DFT results

Compound & Space group & System & Theory & Remark & Result \\
\hline
HfZrO4 & P-1 & C on Hf's site, an ordered alloy & DD-RSH-CAM & this charge state isn't settled & nearest-neighbor C-O distance (charge state 0) 1.25 Å; off-center displacement of C (charge state 0) 1.33 Å; nearest-neighbor C-O distance (charge state -2) 1.31 Å; off-center displacement of C (charge state -2) 0.96 Å \\
clean RuAl(110) & - & surface Ru atom (bonded to H, 6 Al and 4 Ru, and to C of the adsorbate; 0.1 Å above the adsorbate-free surface's top heavy atom) beside reacted SiMe3(OMe) (split into C3H9OSi (on Al and Ru) and CH3 (on Al and Ru)), θ = 1.00 nm⁻² & RPBE ΔSCF on r²SCAN+rVV10 geometries & its lab check passed, but had no case like this; its calibration, in a metal, may not carry over; other products may be lower & Ru 3d5/2 binding energy (referenced to the Fermi level, calibrated to one measured line) 278.79 eV \\
zinc-blende Ge$_{0.5}$Si$_{0.5}$ & - & Ce$_{\mathrm{Si}}$ center & HSE & less sure for a partly filled d or f shell; not converged with the cell's size; not checked against measurements & transition level ε(+/−) measured from the VBM 0.53 eV; transition level ε(+/−) measured down from the CBM 0.56 eV \\
alpha-Al$_2$O$_3$ & - & Ir$_{\mathrm{i}}$ center, spin state with total moment 1 μB for defect charge +2 and 0 μB for defect charge +1 & HISS & such values missed their lab check & Franck–Condon energy E$_{FC}$ in final charge state +2, from the ground-state geometry of initial charge state +1 2.06 eV; S (q = +2, from the q = +1 geometry) 69; ħω_eff, charge state q = +2, along the +2/+1 configuration coordinate 26 meV; Franck–Condon energy E$_{FC}$ in final charge state +1, from the ground-state geometry of initial charge state +2 2.04 eV; S (q = +1, from the q = +2 geometry) 61; ħω_eff, charge state q = +1, along the +2/+1 configuration coordinate 29 meV \\
reaction MoCp2* + H* → Mo(Cp)* + CpH* on Mo/Si-terminated tetragonal MoSi2(110) & - & - & optB88-vdW//rev-vdW-DF2 & this method puts whole depositions too far uphill & reaction energy for separately adsorbed reactants and products -0.35 eV \\
clean InAs(110) & - & etch step HBr(g) → Br (on 1 In) + H (on 1 As) (HBr splitting its H-Br bond, starting over In and As), surface area of 1.57 nm² per cell & transition-state theory on RPBE//r²SCAN+rVV10 & not checked against measurements & log10 of the reaction rate per free site (s⁻¹) from the gas at 1 Torr and 25 °C -1.3; log10 of the reaction rate per free site (s⁻¹) from the gas at 1 Torr and 250 °C 0.4; log10 of the reaction rate per free site (s⁻¹) from the gas at 1 Torr and 600 °C 1.4 \\
W(110) with 5.3 Cl/nm² on the terrace & - & etch step *WCl4 + *Cl → WCl5(g) (the W is an adatom, and takes Cl from the terrace), surface area of 1.13 nm² per cell & r²SCAN+rVV10 & not checked against measurements; a higher saddle may lie on the way; the open-shell product is less sure & overall activation barrier including product desorption (maximum energy increase from any state to a subsequent one) 5.96 eV \\
silicon dangling bond with two Si neighbors and one O neighbor, near the interface between Si(001) and HfO$_2$ & - & 0.4 Å into the Si from interface 1, the upper (001) face of Si against HfO2, total charge +1, reaction: Si-H + H on an anion → bare Si + H2 & HISS & one path at one site in one model; the end was held apart, and is no minimum; the same calculation in HSE06 missed its lab check & energy of the final state with respect to the bare neutral dangling bond, a free H$_2$ molecule and a hole at the silicon valence band maximum -0.37 eV \\
the gas-phase reaction [GaH2(OH)]2 → 2 GaH2(OH) & - & - & r²SCAN-D4//PBE0-D3(BJ) & not checked against measurements & dissociation enthalpy ΔH at 298 K 182.2 kJ mol⁻¹ \\
surface dissociation step SiCl$_2$* + * → SiCl* + Cl* on Ni/Si-terminated NiSi(111) & - & - & rev-vdW-DF2 & not checked against measurements & reaction energy for separately adsorbed reactants and products -0.84 eV \\
product complex of the gas-phase ligand exchange SiH2Cl2 + Al(N(CH3)2)3 → SiH2ClN(CH3)2 + Al(N(CH3)2)2Cl & - & total electron spin 0 & ωB97X-D3(BJ) & - & r(Si–Cl) of the scissile bond 4.48 Å; MBO of the Si–Cl bond that breaks in the reaction 0.00; r(Al–N) of the scissile bond 1.97 Å; MBO of the Al–N bond that breaks in the reaction 0.63; separation of the silicon and nitrogen atoms between which the reaction forms a bond 1.85 Å; Mayer bond index of the Si-N bond that the reaction creates 0.79 \\
Mo(110) (clean surface) & - & reaction Hf(NEtMe)4 → C12H31HfN4* + H* (by C-H scission; Hf(NEtMe)4 = tetrakis(ethylmethylamido)hafnium), A = 1.12 nm² per cell & RPBE//r²SCAN+rVV10 & r2SCAN+rVV10 missed its lab check on barriers; crowded by its periodic images & activation barrier relative to the adsorbed state 0.55 eV; apparent activation energy relative to the separated reactants 0.92 eV \\